First-principles data

According to PBEsol, a (110)-oriented Al1 Ru2 Ta3 surface (No. 123) (4.2 Å film) has a density of states within about 0.2 eV of the Fermi level of 1.057 states/eV per atom.

According to r2SCAN, a (100)-oriented Hf1 N5 Nb4 surface (No. 87) (3.5 Å film) has a density of states within about 0.2 eV of the Fermi level of 0.317 states/eV per atom.